Cu3AuSn6 (R-3m), -1% uniaxial strain along [0001]
functional: HSE06
volume: 21.7 Å^3/atom